Calculated properties

Ti3Ga [No. 221] by HISS => theoretical band gap 0.00 eV